When AsCaCo (space group P4/nmm) is calculated with DFT (r2SCAN), the field gradient Vzz (Ca) is 0.85 ×10²¹ V/m², the field gradient's asymmetry (Ca) is 0.71, the quadrupole coupling size (Ca) is 0.842 MHz, the highest NQR line (Ca) is 0.171 MHz, the field gradient Vzz (Co) is 5.88 ×10²¹ V/m² and the field gradient's asymmetry (Co) is 0.50.